DFT results

Within HSE06@PBE, the (010) surface of In2AlPAs2 (Imm2) (6.2 Å film) is found to have a calculated lowest direct bandgap of 1.598 eV.

The (010) facet of Ta$_{2}$VC$_{3}$ (C2/c) (d$_{slab}$ = 4.6 Å) was studied in r²SCAN+rVV10, where its workfunction equals 4.27 eV.

The neutral Ta self-interstitial (Ta$_{i}$) in ordered Ta$_{0.5}$Nb$_{0.5}$P (Cm) (vs. pure elements, 36 atoms/cell) was studied in MACE-MPA-0 (machine-learned potential), where its defect formation energy equals 5.03 eV.

ordered KI$_{0.25}$Br$_{0.5}$Cl$_{0.25}$ (I4/mmm) was studied in PBE0 (remark: doubtful: it includes the strain energy of another functional's geometry), where its E$_{mix}$ (ref. K$_{4}$Br$_{3}$Cl and K$_{4}$I$_{3}$Cl, both Im-3m) equals 10.84 meV per atom.

Hf$_{4}$CN$_{3}$ (Pm-3m) was studied in GGA-PBEsol, where its D(E) averaged from about 0.4 eV below to about 0.4 eV above E$_{F}$ equals 0.281 states/eV per atom.

Within HSE06@PBE, a (0001) film of CdSnO3 (about 15 Å thick (on the ordered crystal's own axes), with Mg for the outermost Cd) is found to have an electron affinity χ of 4.05 eV.

Within GGA-PBE, W$_{2}$Pt$_{3}$Au$_{3}$ (P4mm) is found to have a lattice parameter a of 3.968 angstrom, a c lattice constant of 8.416 angstrom, a density of 19.35 g cm⁻³, an average nearest-neighbor distance of 2.783 angstrom and an average distance d$_{avg}$ from W to the 12 nearest atoms of 2.864 angstrom.

Within r²SCAN, AuCuSb (Pmm2) is found to have a D(E) averaged from about 0.4 eV below to about 0.4 eV above E$_{F}$ of 0.313 states/eV per atom.

Within PBE0@PBE, the (11-20) facet of ordered Cd$_{0.5}$Zn$_{0.5}$S (P3m1) (d$_{slab}$ = 7.9 Å) is found to have a calculated bandgap energy of 3.95 eV.

The (11-20) surface of ZnSnBi2 (R3m) (9.4 Å film) was studied in GGA-PBE, where its calculated bandgap energy equals 0.00 eV.

L10 AgPd (P4/mmm) was studied in GGA-PBEsol, where its calculated bandgap energy equals 0.00 eV.

A sheet of skippenite (Bi2Se2Te) (R-3m) (2 layers) was studied in HSE06@PBE, where its electron affinity χ equals 4.59 eV.

Within GGA-PBE, a neutral Al vacancy defect (Vac$_{Al}$) in InAlO$_{3}$ (P6$_{3}$/mmc) (simulation box of 30 atoms) is found to have a total magnetic moment per cell of 2.998 μB and a largest on-site spin moment of 0.477 μB.

Within RPBE, the (11-20) facet of ordered In$_{0.5}$Ga$_{0.5}$Sb (P3m1) (d$_{slab}$ = 6.7 Å) (remark: doubtful: it includes the strain energy of another functional's geometry) is found to have a surface energy per unit area of 0.22 J/m².

The (101) facet of LaRu$_{2}$P$_{2}$ (I4/mmm) (d$_{slab}$ = 3.8 Å) was studied in GGA-PBEsol, where its average nearest-neighbor distance equals 2.414 angstrom, its film thickness (nucleus to nucleus) equals 2.401 angstrom and its min. internuclear distance equals 2.261 angstrom.

The (110) facet of L10 FePd (d$_{slab}$ = 7.7 Å) was studied in GGA-PBE, where its surface energy per unit area equals 1.78 J/m².

The (100) facet of Cu$_{2}$ScN$_{2}$I (I-4m2) (d$_{slab}$ = 4.0 Å) was studied in SevenNet-l3i5 (machine-learned potential), where its surface energy per unit area equals 0.18 J/m².

Within LDA, the (11-20) facet of Si$_{3}$CGe$_{2}$ (P3m1) (d$_{slab}$ = 3.6 Å) is found to have an ionization energy of 5.12 eV.

Within GGA-PBE, a neutral Se vacancy defect (Vac$_{Se}$) in ordered CdSe$_{0.75}$S$_{0.25}$ (P-43m) (vs. pure elements, 32 atoms/cell) is found to have a defect formation energy of 2.68 eV.

Within GGA-PBEsol, Ga$_{4}$C$_{3}$ (R-3m) is found to have a lattice parameter a of 3.366 angstrom, a c lattice constant of 26.22 angstrom, a density of 6.098 g cm⁻³, an average nearest-neighbor distance of 2.005 angstrom and a min. internuclear distance of 1.971 angstrom.

Within LDA, a Ge dopant on a Sb site (Ge$_{Sb}$) (site 5 of 5) in BiSb$_{5}$Te$_{6}$ (P3m1) (20% Ge doping) (remark: doubtful) is found to have a total magnetic moment per cell of 0.000 μB and a largest on-site spin moment of 0.000 μB.

HfZr$_{2}$N$_{2}$ (P2/m) was studied in PET-MAD-S 1.6 (machine-learned potential), where its average volume per atom equals 14.4 A^3/atom.

Within GGA-PBEsol, Hf$_{3}$VN$_{4}$ (R-3m) is found to have a D(E) averaged from about 0.4 eV below to about 0.4 eV above E$_{F}$ of 0.447 states/eV per atom.

Within GGA-PBE, a neutral Cd vacancy (site 1 of 6) in Cd6S3Se2Te (P3m1) (36-atom cell) (remark: doubtful: the moment doesn't fit the electron count, so bands are partly filled on this k-mesh) is found to have a calculated widest gap in the density of states around E$_{F}$ of 0.556 eV and a calculated occupied-unoccupied gap of 0.000 eV.